Calculated properties

WSi$_{3}$O$_{8}$ (C2, #5) by MACE-MPA-0 (machine-learned potential) => frequency of the lowest Γ-point optical mode (negative values denote imaginary frequencies) 23.78 cm-1
WMoS$_{2}$Se$_{2}$, atomically thin sheet by rev-vdW-DF2 => frequency of the lowest Γ-point optical mode (negative values denote imaginary frequencies) 115.1 cm-1
boron nitride, atomically thin sheet, isotropic in-plane strain of +1% by rev-vdW-DF2 => frequency of the lowest Γ-point optical mode (negative values denote imaginary frequencies) 806.8 cm-1
lutetium niobate (Cmmm, #65) by SevenNet-l3i5 (machine-learned potential) => frequency of the lowest Γ-point optical mode (negative values denote imaginary frequencies) -180.8 cm-1
ScInAl$_{2}$O$_{6}$ (R3, #146) by MACE-MPA-0 (machine-learned potential) => frequency of the lowest Γ-point optical mode (negative values denote imaginary frequencies) 162.9 cm-1
Sn$_{3}$SeTe$_{2}$ (P$\bar{3}$m1, #164), -2.25% biaxial strain parallel to (0001) by PET-OMAD-S (machine-learned potential) => frequency of the lowest Γ-point optical mode (negative values denote imaginary frequencies) 24.19 cm-1
W2NbGeSi5 (I4mm) by PET-MAD-S 1.6 (machine-learned potential) => frequency of the lowest Γ-point optical mode (negative values denote imaginary frequencies) 109.2 cm-1
InGaAl4Sb6 (P3m1, trigonal) by PBE => frequency of the lowest Γ-point optical mode (negative values denote imaginary frequencies) 27.07 cm-1
MgZnTe$_{2}$ (P$\bar{4}$m2, #115) by PBEsol => frequency of the lowest Γ-point optical mode (negative values denote imaginary frequencies) 50.67 cm-1
ferroelectric lithium tantalate, +0.75% biaxial strain parallel to (0001) by PBEsol => frequency of the lowest Γ-point optical mode (negative values denote imaginary frequencies) 137.4 cm-1
RbLiNb$_{2}$O$_{6}$ (R32, #155) by MACE-MPA-0 (machine-learned potential) => frequency of the lowest Γ-point optical mode (negative values denote imaginary frequencies) -241.2 cm-1
bismuth(III) sulfide, atomically thin sheet, isotropic in-plane strain of +1% by PBEsol => frequency of the lowest Γ-point optical mode (negative values denote imaginary frequencies) 32.57 cm-1
WAsBr, sheet by rev-vdW-DF2 => frequency of the lowest Γ-point optical mode (negative values denote imaginary frequencies) 134.0 cm-1
TiSnS3Se (P3m1), +2.4% biaxial strain in the (0001) plane, other dimensions held by PBE+D3(BJ) => frequency of the lowest Γ-point optical mode (negative values denote imaginary frequencies) 27.87 cm-1
titanium orthosilicate (C2, #5) by MACE-MPA-0 (machine-learned potential) => frequency of the lowest Γ-point optical mode (negative values denote imaginary frequencies) 32.66 cm-1
B3P2As (Cmc21) by SevenNet-l3i5 (machine-learned potential) => frequency of the lowest Γ-point optical mode (negative values denote imaginary frequencies) 119.8 cm-1